Tl<sub>6</sub>SeI<sub>4</sub> (P4/mnc) was studied in r2SCAN+rVV10, where its calculated band gap equals 1.67 eV. Experiment gives it a band gap of 1.86 eV (tetragonal, direct).